| Formula | Space group | Case | Functional | Remark | Result |
|---|---|---|---|---|---|
| HfO₂/SiO₂/strained-Si₀.₇₅Ge₀.₂₅(001) stack (Si in-plane lattice parameter) | - | O atom (bonded to 2 Si at 1.63 to 1.65 Å with an angle of 137°; 2.5 Å from the defect's centre; at the Si0.75Ge0.25/SiO2 interface at the channel's lower face) at interstitial H (charge -1; 1.3 Å into the amorphous SiO2 from the Si0.75Ge0.25/SiO2 interface at the channel's lower face) in a stack | PBEsol ΔSCF on HSE06 geometries | atoms' shifts narrowly missed their lab check; one small model of the interface; the alloy is an ordered stand-in | core-level O 1s binding-energy shift (relative to the same atom without the defect) -0.35 eV; initial-state part of the O 1s shift (relative to the same atom without the defect) -0.31 eV; final-state (screening) part of the O 1s shift (relative to the same atom without the defect) -0.04 eV |
| bixbyite indium sesquioxide | Ia3̄ | Zr_In–Oᵢ, charge 0, spin 1/2, on the In site with 6 O at a mean 2.19 Å, about C1 symmetry, nucleus: Zr with 7 O at 2.01 to 2.23 Å, part of the defect, 2.01 Å from the atom with the most spin | r²SCAN on HSE06 geometries | this charge is never the stable one | quadrupole coupling eQVzz/h of ⁹¹Zr 41.8 MHz; net spin on the atom (in its Voronoi cell) -0.020 electrons |
| excess Co atom in non-crystalline Nb₂O₅ | - | averaged over the lowest-energy site in each cell | HSE06 on r²SCAN geometries | not checked against measurements; a learned potential made the glass | transition level above valence band (+3/+2) 1.50 eV |
| amorphous In-Ga-Zn oxide (In:Ga:Zn = 3:1:1) | - | Zn atom (neighbours O at 1.92, 1.98 and 1.99 Å; H at 1.63 Å; nearest metal In at 3.15 Å; 1.63 Å from the defect) at interstitial H (charge -1; as H on metal; nearest metals Zn at 1.6 Å, In at 1.9 Å, In at 2.3 Å, Zn at 3.0 Å and Zn at 3.5 Å) | HSE06 on r²SCAN geometries | such values missed their lab check; a learned potential made the glass; usually not the lowest form at this charge | quadrupole coupling C_Q of ⁶⁷Zn 17.3 MHz; field-gradient asymmetry η 0.54 |
| Sn_6/h-BN monolayer | - | most stable 3D or vertical isomer | r²SCAN+rVV10 | - | shortest Sn-Sn distance within the cluster 2.87 Å; shortest distance to a surface N atom 3.48 Å; net Bader charge on the cluster 0.05 e; net Hirshfeld spin moment on the cluster 0.0 μB; adhesion energy against the free cluster frozen in this shape (positive if bound) 0.57 eV |
| Br-covered Si(100)-p(2×1) with all dimers doubly occupied (one Br per dimer Si) | - | C atom (in C2H6Ga; bonded to 3 H and Ga; one of 2 alike) of reacted GaMe3 (split into C2H6BrGa (with Br from the slab, with no bond to the surface) and CH3 (on Si)), at a coverage of 0.85/nm² | PBEsol ΔSCF on r²SCAN+rVV10 geometries | its lab check passed, but had no case like this; other products may be lower | core-level C 1s binding energy (from the vacuum level of the adsorbate-free surface, calibrated to one measured line) 289.10 eV |
| amorphous Ga-Zn oxide (Ga:Zn = 2:1) | - | O atom (bonded to 1 Ga and 2 Zn; 2.91 Å from the defect) at an O vacancy (charge 0; the missing O was bonded to 2 Ga and 1 Zn; nearest metals Ga at 1.6 Å, Zn at 1.8 Å, Ga at 2.3 Å, Ga at 2.5 Å and Zn at 3.4 Å) | LAK on r²SCAN geometries | such values missed their lab check; a learned potential made the glass; the sign means little, as η is near 1 | quadrupole coupling C_Q of ¹⁷O -3.95 MHz |
| (1̄11) facet of monoclinic ZrO₂ hydroxylated to 4.5 bridging OH sites per nm² | - | band of the O-H stretch of OH bonded to Hf and two Zr (one mode per cell) at the reacting site before the step O-H* + O-HfCl3* → (O)2HfCl2* + HCl (earlier: HfCl4 binds at O-H and loses Cl as HCl), A_cell = 1.3 nm² | PBEsol | not checked against measurements; rough, from few k-points | infrared intensity (per cell, summed over both in-plane directions) 4.0 km/mol |